[r2SCAN meta-GGA] KNiAu3C6N6 [P312], neutral point defect V_C, pure-element reservoirs, 34-atom supercell: E_form = 3.10 eV
[DFT (PBEsol)] Ru2CuAl3 [P4/mmm]: DOS within ~0.4 eV of E_F = 0.402 states/eV per atom
[r2SCAN meta-GGA] scandium indium aluminum nitride Sc2InAlN4 [P4/mmm], (110)-oriented surface, 8.9 Å thick layer: ionization energy = 3.97 eV
[r²SCAN+D3(BJ)] Ag2SbF8 [C2/m]: DOS within ~0.4 eV of E_F = 0.234 states/eV per atom